compound, system, functional, remark, result
Si₃H₈* → SiH₃SiHSiH₃* + H* over Si-terminated tetragonal WSi₂(112) in the presence of 4.8 CH₃ per nm², slab area 1.24 × 10⁻¹⁴ cm² per cell, RPBE//rev-vdW-DF2, "the barrier may be too high, as the path starts above the reactants' lowest state; the surface itself rearranges; the layer rearranges into a higher form than its reference, and a lower one may exist", "apparent activation barrier, referenced to the gas-phase reactant 2.45 eV; change in transition-state energy from the clean surface, with both energies relative to the gas 1.75 eV"
elementary step *Si₂H₆ → 2 *SiH₃ on Mo(110) in the presence of 1.7 preadsorbed (CH₃)₃CN species per nm², slab area 1.75 × 10⁻¹⁴ cm² per cell, r2SCAN+rVV10//rev-vdW-DF2, "the same calculation in rev-vdW-DF2 missed its lab check on clean surfaces' barriers; the path may rise further; only an estimate, as no saddle converged; further bonds break past the saddle", "apparent activation barrier, referenced to the gas-phase reactant 0.04 eV"
conversion of adsorbed CH₃CH₂I to adsorbed CH₂CH₂I plus adsorbed hydrogen on Ru(0001) covered beforehand by 1.3 DMPD per nm², "1.59 nm² cell, dmpd: 2,4-dimethylpentadienyl", RPBE//rev-vdW-DF2, any barrier to entering the layer is left out; the saddle is mainly another motion than the bond's breaking; a reactant or product has no intact minimum; further bonds break past the saddle, "apparent activation barrier, referenced to the gas-phase reactant 0.00 eV"
dissociation of adsorbed SiH₃Cl into adsorbed SiH₃ and adsorbed Cl on the Si-terminated (111) surface of CoSi₂ precovered with 9.9 Cl per nm², slab area 1.12 × 10⁻¹⁴ cm² per cell, optB88-vdW//rev-vdW-DF2, "the same calculation in rev-vdW-DF2 missed its lab check on clean surfaces' barriers; the layer has a lower arrangement that the search missed; the saddle has no imaginary mode on a rigid slab; the layer rearranges into a higher form than its reference, and a lower one may exist; may include a further rebuilding of the surface; DFT didn't follow the whole path", "apparent activation barrier, referenced to the gas-phase reactant 3.67 eV"
the reaction CoCp(CO)2* → Co(cyclo[CCHCHCHCH])(CO)2* + H* on Co/Si-terminated CoSi(100) precovered with 2.6 N(CH3)2 per nm², 1.56 nm² cell, rev-vdW-DF2, this method missed its lab check on clean surfaces' barriers, "apparent activation barrier, referenced to the gas-phase reactant -1.60 eV; change in transition-state energy from the clean surface, with both energies relative to the gas 0.50 eV"
reaction Rh(C2H4)2(Cp)* → Rh(C2H4)2* + (Cp)* on Rh(111) precovered with 1.9 (Cp) per nm², slab area 1.57 × 10⁻¹⁴ cm² per cell, RPBE//rev-vdW-DF2, "any barrier to entering the layer is left out; only an estimate, as no saddle converged", "apparent activation barrier, referenced to the gas-phase reactant 1.77 eV"
decomposition of MoO₂Br₂* to MoOBr₂* + O* over silicon-terminated Mo₃Si(110) with preadsorbed iodine (5.9 atoms/nm²), slab area 1.35 × 10⁻¹⁴ cm² per cell, RPBE//rev-vdW-DF2, "the layer rearranges into a higher form than its reference, and a lower one may exist", "apparent activation barrier, referenced to the gas-phase reactant 2.18 eV; change in transition-state energy from the clean surface, with both energies relative to the gas 2.80 eV"
the reaction SiH2Cl2* → SiH2Cl* + Cl* on Si-terminated PtSi(011) (axes b < a < c) precovered with 17.7 Pt per nm², 1.58 nm² cell, RPBE//rev-vdW-DF2, "the path may rise further; only an estimate, as no saddle converged; further bonds break past the saddle", "apparent activation barrier, referenced to the gas-phase reactant 0.37 eV"
HCOOH* → CHOH* + O* on Ir(111) already carrying 2.9 × 10¹⁴ CH₂CHCH₂/cm², slab area 1.03 × 10⁻¹⁴ cm² per cell, rev-vdW-DF2, this method missed its lab check on clean surfaces' barriers; any barrier to entering the layer is left out, "apparent activation barrier, referenced to the gas-phase reactant 0.28 eV"
HI* to H* + I* step over Si-terminated tetragonal MoSi₂(112) pre-covered by I at 6.5 per nm², slab area 1.24 × 10⁻¹⁴ cm² per cell, optB88-vdW//rev-vdW-DF2, the same calculation in rev-vdW-DF2 missed its lab check on clean surfaces' barriers; the layer has a lower arrangement that the search missed; the surface itself rearranges, "apparent activation barrier, referenced to the gas-phase reactant 0.06 eV; change in transition-state energy from the clean surface, with both energies relative to the gas 0.36 eV"
reaction Cu(hfac)(vtms)* → Cu(hfac)* + vtms* on Al-terminated θ-CuAl2(001) precovered with 1.6 hfac per nm², "1.83 nm² cell, hfac: hexafluoroacetylacetonate, vtms: vinyltrimethylsilane, SiC5H12", RPBE//rev-vdW-DF2, "the surface itself rearranges; the layer rearranges into a higher form than its reference, and a lower one may exist; further bonds break past the saddle", "apparent activation barrier, referenced to the gas-phase reactant 1.16 eV"
the reaction Ni(iPr-dad)2* → Ni(CH3CH(CH3)NCHCHNC(CH3)CH3)(iPr-dad)* + H* on Al/Ni-terminated NiAl(110) precovered with 4.9 C2H5 per nm², "1.64 nm² cell, iPr-dad: 1,4-diisopropyl-1,4-diazabutadiene", RPBE//rev-vdW-DF2, "the barrier may be too high, as the path starts above the reactants' lowest state", "apparent activation barrier, referenced to the gas-phase reactant 3.37 eV; change in transition-state energy from the clean surface, with both energies relative to the gas 1.94 eV"
reaction NbH3Cp2* → NbH2Cp2* + H* on Si-terminated NbSi2(10-12) precovered with 4.9 I per nm², slab area 2.05 × 10⁻¹⁴ cm² per cell, r2SCAN+rVV10//rev-vdW-DF2, the same calculation in rev-vdW-DF2 missed its lab check on clean surfaces' barriers; the surface itself rearranges; any barrier to entering the layer is left out, "apparent activation barrier, referenced to the gas-phase reactant -0.40 eV"
reaction ScCp2Cl* → Sc(cyclo[CCHCHCHCH])CpCl* + H* on Al/Sc-terminated Al3Sc(111) precovered with 6.9 Cl per nm², slab area 2.03 × 10⁻¹⁴ cm² per cell, optB88-vdW//rev-vdW-DF2, the same calculation in rev-vdW-DF2 missed its lab check on clean surfaces' barriers; any barrier to entering the layer is left out, "apparent activation barrier, referenced to the gas-phase reactant -0.12 eV"
reaction Si2Cl6* → 2 SiCl3* on Si-terminated IrSi(011) (axes b < a < c) precovered with 19.1 Ir per nm², slab area 1.57 × 10⁻¹⁴ cm² per cell, RPBE//rev-vdW-DF2, DFT didn't follow the whole path; the saddle is mainly another motion than the bond's breaking, "apparent activation barrier, referenced to the gas-phase reactant 1.58 eV"
bond scission in Ti(CH₃)Cl₃* yielding Ti(CH₃)Cl₂* + Cl* on Al-terminated Al₃Ti(110) after adsorption of an additional 17.1 Al atoms nm⁻², slab area 1.4 × 10⁻¹⁴ cm² per cell, RPBE//rev-vdW-DF2, DFT didn't follow the whole path, "apparent activation barrier, referenced to the gas-phase reactant 0.62 eV"
reaction Ni(dmap)2* → Ni(dmap)* + dmap* on Ni/Si-terminated NiSi(111), dmap: 1-dimethylamino-2-propoxide, optB88-vdW//rev-vdW-DF2, the same calculation in rev-vdW-DF2 missed its lab check, "apparent activation barrier, referenced to the gas-phase reactant -4.63 eV"
decomposition of adsorbed SiH₂(CH₃)₂ to adsorbed SiH₂CH₃ and adsorbed CH₃ on the Pt(111) surface, -, rev-vdW-DF2, "this method missed its lab check; the path may rise further; it probably has a faster way to split; only an estimate, as no saddle converged; a reactant or product has no intact minimum; further bonds break past the saddle", "apparent activation barrier, referenced to the gas-phase reactant -0.15 eV"
"AlH(CH₃)₂(ads) → Al(CH₃)₂(ads) + H(ads) on Al-terminated RuAl(100), CO-precovered at 11.2 nm⁻²", slab area 1.07 × 10⁻¹⁴ cm² per cell, optB88-vdW//rev-vdW-DF2, "the same calculation in rev-vdW-DF2 missed its lab check on clean surfaces' barriers; the surface itself rearranges; the layer rearranges into a higher form than its reference, and a lower one may exist", "apparent activation barrier, referenced to the gas-phase reactant 1.49 eV"
"SiBr₂I₂(ads) → SiBrI₂(ads) + Br(ads) on C54-TiSi₂(131) (Si/Ti termination, a < b < c)", -, rev-vdW-DF2, this method missed its lab check; it probably has a faster way to split; an earlier saddle may be higher; a reactant or product has no intact minimum, "apparent activation barrier, referenced to the gas-phase reactant -2.81 eV"
decomposition of AlCl₃* to AlCl₂* + Cl* over aluminum-terminated Al₃Ta(110) with preadsorbed iodine (5.7 atoms/nm²), slab area 1.4 × 10⁻¹⁴ cm² per cell, r2SCAN+rVV10//rev-vdW-DF2, the same calculation in rev-vdW-DF2 missed its lab check on clean surfaces' barriers; any barrier to entering the layer is left out, "apparent activation barrier, referenced to the gas-phase reactant -0.59 eV"